First-principles data

[DFT (PBEsol)] Cd2SeS in P-4m2: theoretical band gap = 0.65 eV
[DFT (PBEsol)] Li5ReN4(010) in Pmmn, 13.4 Å film: mean distance to the nearest neighbour = 1.917 Å, distance between the film's outermost nuclei = 12.90 Å, shortest distance between two atoms = 1.807 Å
[r2SCANh] monoclinic AlNbO4, point defect As_Al, 1 in 6: theoretical widest gap near the Fermi level = 2.984 eV, theoretical gap between filled and empty levels = 2.984 eV
[vdW-DF2] ZrTi3Au4In8 in I4/mmm: density of states within about 0.4 eV of the Fermi level = 0.546 states/eV per atom
[HLE16] NiZrF6 in R-3: largest spin moment on one atom = 1.693 μB
[SevenNet-l3i5 (machine-learned potential)] Pb4Sn2S2Te3Se in Cm: formation energy = -0.42 eV per atom
[PET-OMat-S (machine-learned potential)] AuSn5P4 in I4/mmm: volume = 22.4 Å³ per atom
[DFT (PBEsol)] Al2VO5 in Cmcm, (001) surface, 14.3 Å film: surface energy = 1.01 J/m²
[DFT (LDA)] Ir3Si2(11-20) in P-3m1, 4.0 Å film: density of states within about 0.2 eV of the Fermi level = 1.019 states/eV per atom
[hybrid DFT (HSE06)] SrIr5Zn7 in C2: density of states within about 0.4 eV of the Fermi level = 0.370 states/eV per atom
[DFT (r2SCAN)] CaAuAl4Ge2 in R-3m, Pb substituting for Al (next to 1 Au and 3 Ge), 1 in 16: substitution energy = 1.39 eV
[hybrid DFT (HSE06)] Mg2CdTe3 in Cc, point defect I_Te (site 1 of 3), 1 in 18: theoretical widest gap near the Fermi level = 2.497 eV, theoretical gap between filled and empty levels = 0.000 eV
[hybrid DFT (HSE06)] Fe2Pd8Au in C2/m (remark: doubtful: it includes the strain energy of another functional's geometry): formation energy = -0.30 eV per atom
[mBEEF] CoMg2In2 in P4/mmm: density of states within about 0.4 eV of the Fermi level = 0.459 states/eV per atom
[DFT (r2SCAN)] Ca2Pd2Bi(010) in C2/c, 8.5 Å film: mean distance to the nearest neighbour = 2.772 Å, distance between the film's outermost nuclei = 6.853 Å, shortest distance between two atoms = 2.644 Å
[MACE-MPA-0 (machine-learned potential)] BaSrZn2SiSn in P3m1: shear modulus (Hill average) = 23.57 GPa, Young's modulus (Hill average) = 59.06 GPa, elastic constant C11 = 91.48 GPa, elastic constant C12 = 35.47 GPa, elastic constant C13 = 26.54 GPa, elastic constant C33 = 38.25 GPa
[DFT (r2SCAN)] Nb3WVC5 in R3m, neutral Nb-on-V antisite, 40-atom cell: mean outward shift of the defect site's first shell of neighbours = 0.054 Å, largest shift of a host atom = 0.163 Å
[DFT (r2SCAN)] In8As7Sb in P-4m2, point defect V_As^× (site 1 of 3), 32-atom cell: mean outward shift of the defect site's first shell of neighbours = -0.273 Å, largest shift of a host atom = 0.283 Å
[DFT (r2SCAN)] Y2Cu2Ga in C2/c, (010) surface, 5.4 Å film: mean distance to the nearest neighbour = 2.574 Å, distance between the film's outermost nuclei = 4.254 Å, shortest distance between two atoms = 2.387 Å
[OFR2] Zr2NbIn, thin film exposing the (110) face, about 12 Å thick: density of states within about 0.2 eV of the Fermi level = 1.151 states/eV per atom
[PET-MAD-S 1.6 (machine-learned potential)] La4SnSe3(100) in I4/mmm, 15.4 Å film: surface energy = 0.54 J/m²
[hybrid DFT (HSE06)] TiTa(100) in P4/nmm, 14.7 Å film (remark: doubtful: it includes the strain energy of another functional's geometry): surface energy = 2.02 J/m²
[DFT (LDA)] LaCO in C2/m, point defect As_C, 1 in 8 (remark: doubtful: the moment doesn't fit the electron count, so bands are partly filled on this k-mesh): net spin moment of the cell = 0.852 μB, largest spin moment on one atom = 0.113 μB
[hybrid DFT (HSE06)] FeCoSn4 in I422, neutral Sn-on-Fe antisite, 24-atom cell: density of states within about 0.4 eV of the Fermi level = 0.324 states/eV per atom, spin polarisation near the Fermi level = 4.01 %, largest spin moment on one atom = 2.925 μB
[N12] YCuBi2 in P4/nmm (remark: doubtful): density of states within about 0.2 eV of the Fermi level = 0.346 states/eV per atom
[DFT (LDA)] Ta3Mo3S5NSe6, sheet, middle pair (remark: doubtful: the cells may differ in a second way, such as a distortion that only some of them made, so their differences needn't come from the stated change): density of states within about 0.4 eV of the Fermi level = 0.467 states/eV per atom
[PET-OMat-S (machine-learned potential)] Nb2Te in P4/nmm, S substituting for Te, 1 in 8 (remark: doubtful: it includes the strain energy of another functional's geometry): substitution energy = -1.05 eV
[PBEsol+DMFT] full-Heusler MnCo2Ge, point defect Fe_Mn, 1 in 8: largest lasting moment of a d shell in the paramagnet = 3.416 μB, largest instantaneous moment of a d shell = 3.594 μB
[DFT (PBEsol)] MnFeAl2, thin film exposing the (110) face, about 8 Å thick, with Cr for the outermost Fe: work function = 4.63 eV
[hybrid DFT (HSE06)] CrMn2C in Cmcm, neutral O interstitial, 24-atom cell, from the pure elements (remark: doubtful: it includes the strain energy of another functional's geometry): formation energy = -0.33 eV
[hybrid DFT (HSE06)] CaLaIr in Pnma, point defect Sr_Ca, 1 in 8: density of states within about 0.4 eV of the Fermi level = 0.427 states/eV per atom
[HSEsol] TiNiSi-type MnCoGe(010), 3.7 Å film (remark: doubtful: it includes the strain energy of another functional's geometry): surface energy = 1.26 J/m²